Task: estimate the RPBE result for zirconium at the Σ5 (210)[001] symmetric tilt grain boundary in bcc molybdenum (1 solute atom per 0.89 nm²) (remark: only its sign in r2SCAN was checked against measurements).
Answer: Δ(2γ_int) per solute atom in the Rice-Wang model, solute at its most stable site on either fracture surface (negative = embrittling) -0.45 eV

Task: estimate the RPBE result for S-doped Σ13 (320)[001] symmetric tilt grain boundary in fcc Cu (1 solute atom per 0.69 nm²) (remark: only its sign in r2SCAN was checked against measurements).
Answer: change in ideal work of separation per segregant atom, Rice-Wang thermodynamic model, segregant remaining at its as-fractured site (negative if embrittling) -1.50 eV

Task: estimate the DFT (r2SCAN) result for S substituting for Mo at the coincidence interface of tetragonal MoSi2(110) with β-Si3N4(0001) (interfacial solute density of one atom per 0.53 nm², 3:1 surface cells in coincidence at 29.9°, Si₃N₄ side strained by 3.1% and 2.8%) (remark: this method missed its lab check; an idealized interface, with no sites tried inside the Si3N4; the fracture surfaces are metastable; includes a transfer of charge that parted faces wouldn't have).
Answer: effect of solute on work of separation, per solute atom, Rice-Wang (positive = cohesion-enhancing, negative = embrittling), Si₃N₄-side fracture surface carrying the solute 0.65 eV and ΔW_sep/A, solute on the Si₃N₄ fracture surface 0.20 J m⁻²

Q: What does RPBE give for substitutional Mo at the Al site of the Σ5 (310)[001] symmetric tilt grain boundary in CsCl-type RuAl (1 solute atom per 0.84 nm²) (remark: not checked against measurements)?
A: The Δ(2γ_int) per solute atom in the Rice-Wang model, solute at its most stable site on either fracture surface (negative = embrittling) is -0.16 eV.

Q: What does DFT (r2SCAN) give for grain-boundary F in fcc Ir, S11 (113)[1-10] symmetric tilt boundary (1 solute atom per 0.86 nm²) (remark: only its sign was checked against measurements)?
A: The change in ideal work of separation per segregant atom, Rice-Wang thermodynamic model, segregant remaining at its as-fractured site (negative if embrittling) is -3.04 eV and the change in ideal work of separation per area, solute remaining where cleavage leaves it is -0.57 J m⁻².

Q: What does RPBE give for Ag impurity at the Σ5 (310)[001] symmetric tilt grain boundary in face-centered cubic Rh (1 solute atom per 0.91 nm²) (remark: only its sign in r2SCAN was checked against measurements)?
A: The Δ(2γ_int) per solute atom in the Rice-Wang model, solute at its most stable site on either fracture surface (negative = embrittling) is -0.94 eV.

Q: What does RPBE give for Ti at the coincidence interface of Ru(0001) with β-Si₃N₄(0001) (interfacial solute density of one atom per 1.58 nm², 25:3 surface cells in coincidence at 30°, Si₃N₄ side strained by 2.6% and 2.6%) (remark: the same calculation in r2SCAN missed its lab check; an idealized interface, with no sites tried inside the Si3N4)?
A: The change in ideal work of separation per segregant atom, Rice-Wang thermodynamic model, segregant on the Ru fracture surface (negative if embrittling) is 0.61 eV.

Task: estimate the DFT (r2SCAN) result for interstitial O at the Si-terminated CoSi₂(111)–Ta-terminated WC-type TaN(0001) coincidence boundary (interfacial solute density of one atom per 0.86 nm², 7:12 surface cells in coincidence at 10.9°, TaN side strained by -2.2% and -2.2%) (remark: this method missed its lab check; an idealized interface, with no sites tried inside the TaN; the conductor would break within itself first).
Answer: effect of solute on work of separation, per solute atom, Rice-Wang (positive = cohesion-enhancing, negative = embrittling), TaN-side fracture surface carrying the solute -3.04 eV and ΔW_sep/A, solute on the TaN fracture surface -0.57 J m⁻²

Q: What does DFT (PBEsol) give for interstitial N at the coincidence interface of tetragonal MoSi2(110) with N-terminated WC-type TaN(0001) (interfacial solute density of one atom per 0.71 nm², 4:9 surface cells in coincidence at 0.1°, TaN side strained by 2.8% and 2.5%) (remark: the same calculation in r2SCAN missed its lab check; an idealized interface, with no sites tried inside the TaN; the fracture surfaces are metastable)?
A: The effect of solute on work of separation, per solute atom, Rice-Wang (positive = cohesion-enhancing, negative = embrittling), TaN-side fracture surface carrying the solute is 1.88 eV.

Task: estimate the DFT (PBEsol) result for Al segregant at the N-terminated Rh(111)/TiN(111) coincidence interface (interfacial solute density of one atom per 1.00 nm², 16:13 surface cells in coincidence at 13.9°, TiN side strained by -0.4% and -0.4%) (remark: the same calculation in r2SCAN missed its lab check; an idealized interface, with no sites tried inside the TiN).
Answer: effect of solute on work of separation, per solute atom, Rice-Wang (positive = cohesion-enhancing, negative = embrittling), TiN-side fracture surface carrying the solute -0.28 eV

Task: estimate the RPBE result for θ-CuAl₂ with Co substituted on Al sites at the (101)[010] symmetric tilt grain boundary (1 solute atom per 0.92 nm²) (remark: not checked against measurements; a lower structure of the clean boundary exists).
Answer: Δ(2γ_int) per solute atom in the Rice-Wang model, solute at its most stable site on either fracture surface (negative = embrittling) 0.74 eV

Task: estimate the DFT (PBEsol) result for hcp-Ru STGB (10-11)[1-210] with H solute (1 solute atom per 0.66 nm²) (remark: only its sign in r2SCAN was checked against measurements).
Answer: Δ(2γ_int) per solute atom in the Rice-Wang model, solute at its most stable site on either fracture surface (negative = embrittling) -0.89 eV

Task: estimate the DFT (PBEsol) result for nitrogen interstitial at the coincident-site interface joining NiAl(110) to the Ta-terminated WC-type TaN(0001) face (interfacial solute density of one atom per 1.51 nm², 13:20 surface cells in coincidence at 16.1°, TaN side strained by 1.5% and -0.6%) (remark: the same calculation in r2SCAN missed its lab check; an idealized interface, with no sites tried inside the TaN; the conductor would break within itself first).
Answer: effect of solute on work of separation, per solute atom, Rice-Wang (positive = cohesion-enhancing, negative = embrittling), NiAl-side fracture surface carrying the solute 1.11 eV

Q: What does RPBE give for W Σ7 (321)[-111] symmetric tilt GB (bcc) containing Co (1 solute atom per 0.94 nm²) (remark: only its sign in r2SCAN was checked against measurements)?
A: The Δ(2γ_int) per solute atom in the Rice-Wang model, solute at its most stable site on either fracture surface (negative = embrittling) is -0.14 eV.

Q: What does DFT (r2SCAN) give for Nb at the Mo(110)/β-Si₃N₄(0001) coincidence interface (interfacial solute density of one atom per 1.05 nm², 15:2 surface cells in coincidence at 19.5°, Si₃N₄ side strained by 3.6% and 1.5%) (remark: this method missed its lab check; an idealized interface, with no sites tried inside the Si3N4; includes a transfer of charge that parted faces wouldn't have)?
A: The effect of solute on work of separation, per solute atom, Rice-Wang (positive = cohesion-enhancing, negative = embrittling), Si₃N₄-side fracture surface carrying the solute is 0.53 eV and the ΔW_sep/A, solute on the Si₃N₄ fracture surface is 0.08 J m⁻².

Task: estimate the DFT (r2SCAN) result for interstitial F at the Σ3 (112)[1-10] symmetric tilt grain boundary in CsCl-type NiAl (one solute atom per 0.80 nm²) (remark: not checked against measurements).
Answer: Δ(2γ_int) per solute atom in the Rice-Wang model, solute at its most stable site on either fracture surface (negative = embrittling) -3.86 eV, solute-induced change in work of separation, with the solute at its most stable site on either fracture surface -0.77 J m⁻² and E(solute at its most stable site on either fracture surface) − E(solute on an interstitial site in bulk NiAl) -4.72 eV